Computed values

BaIr (Pnma, #62); LAK; electronic DOS in a window of about ±0.4 eV centered on the Fermi energy: 0.526 states/eV per atom
In4GaTe3Se2 (Cm), neutral Se vacancy (next to 3 Ga and 3 In), 30-atom cell; mBEEF; electronic DOS in a window of about ±0.4 eV centered on the Fermi energy: 0.347 states/eV per atom
Bi₃Te₂Se₂(110) surface (C2/m, #12), d_slab = 8.3 Å; GGA-PBEsol; CBM depth below vacuum: 4.0 eV
RuWNiCuAl₄ (Fmm2, #42); BLYP; calculated electronic band gap: 0.0 eV
Cu2GeS3 (Imm2), N substituting for S (next to 3 Cu and 1 Ge), 1 in 15; LDA; electronic DOS in a window of about ±0.4 eV centered on the Fermi energy: 0.212 states/eV per atom
WSi₂C₃(010) surface (Imm2, #44), d_slab = 9.6 Å; GGA-PBEsol; work function Φ: 5.3 eV
BaCaMg2P2H2 (Imma); r²SCAN; mean atomic volume: 20 Å^3/atom
pyrochlore Y₂V₂O₇, In on the vanadium site, 1 out of 8; HSE06 (remark: doubtful: it includes the strain energy of another functional's geometry); ΔE_sub: 4.9 eV